[PBEsol] aluminum orthotantalate [C2/m], -2.4% biaxial strain parallel to (001): effective mass of electrons = 1.10 m_e
[PBE] Na2NbO6Ta [P4/mmm], -1.5% biaxial strain parallel to (001) (remark: doubtful): effective mass of electrons = 0.38 m_e
[LDA] gallium orthotantalate [C2]: effective mass of electrons = 0.78 m_e
[PBE+D3(BJ)] Li2TeO3 [C2/c]: effective mass of electrons = 1.61 m_e
[SCAN] ditantalum pentoxide [Cmmm], -1.6% biaxial strain parallel to (001) (remark: doubtful): effective mass of electrons = 0.40 m_e
[PBEsol] Sc2AlN3 [R3]: effective mass of electrons = 0.60 m_e
[PBEsol] Al3AsP2 [P3m1], +3.38% shear, axes [11-20] and [1-100]: effective mass of electrons = 0.32 m_e
[RPBE] Na6S5O [P31m], +3.6% biaxial strain in the (0001) plane: effective mass of electrons = 0.36 m_e
[PBE] ClO4Rb [F-43m]: effective mass of electrons = 0.59 m_e
[PBE] GeO6Si2 [C2], (001)-plane biaxial strain: +3%, cell clamped out of plane: effective mass of electrons = 0.57 m_e
[rev-vdW-DF2] h-boron nitride [P6_3/mmc], uniaxial strain ∥ [11-20]: +2.4%: effective mass of electrons = 0.52 m_e
[PBEsol] HgMg3S2Te2 [P3m1]: effective mass of electrons = 0.12 m_e
[PBE] Li2TaNbO6 [R-3], +1.5% uniaxial strain along [1-100] (remark: doubtful): effective mass of electrons = 0.62 m_e
[r²SCAN] CuGaO8W2 [C2/c], (100)-plane biaxial strain: +2%, cell clamped out of plane (remark: doubtful): effective mass of electrons = 1.94 m_e
[BLYP] ordered Mg0.5Zn0.5O [Cm], uniaxial strain ∥ [010]: +3%: effective mass of electrons = 0.27 m_e
[PBEsol] ordered Hf0.25Ti0.75O2 [Cmmm], -1.5% biaxial strain parallel to (010) (remark: doubtful): effective mass of electrons = 0.96 m_e
[AM05] KYTi2O6 [I-42m]: effective mass of electrons = 1.12 m_e
[MS2] BrClH4MnO2 [Cm] (remark: doubtful): effective mass of electrons = 2.49 m_e
[r²SCAN] SrCaAsI [Pmm2], +0.5% biaxial strain in the (001) plane: effective mass of electrons = 0.31 m_e
[revPBE] ordered Cs0.5K0.5F [R-3m], at the lattice parameters of CsAgF2: effective mass of electrons = 0.46 m_e
[PBEsol] cadmium difluoride [P4_2/mnm], +1.2% biaxial strain parallel to (001): effective mass of electrons = 0.42 m_e [measured: unstrained CdF2 (Fm-3m): electron mass 0.4 m_e]
[PBEsol] BInN2 [R3m], under 2.5 GPa: effective mass of electrons = 0.18 m_e
[PBEsol] rhombohedral KNbO3 [R3m], +2% biaxial strain in the (0001) plane, other dimensions held: effective mass of electrons = 0.76 m_e
[r²SCAN] O5SnW [Pm], +3.6% strain along [001], no Poisson relaxation (remark: doubtful): effective mass of electrons = 0.44 m_e